First-principles data

The reaction Zr* + F* + CH4(g) → Zr(CH3)* + HF(g) at a top Zr atom (originally bonded to 6 F) on beta-ZrF4 (-111) (1.80 nm² surface cell) was studied in ωB97M-V//r²SCAN+rVV10 (remark: not checked against measurements), where its reaction energy ΔE for taking up the ligand equals 2.45 eV.
Within HSE06, Ca-Ti co-doped wurtzite GaN with 8.33% Ca and 8.33% Ti on the cation sites (fully relaxed Ga40Ca4Ti4N48 supercell, one special quasi-random structure) (remark: the same calculation in r2SCAN+rVV10 missed its lab check) is found to have an ε∞ perpendicular to c of 5.36 and a high-frequency dielectric constant parallel to the c axis of 5.55.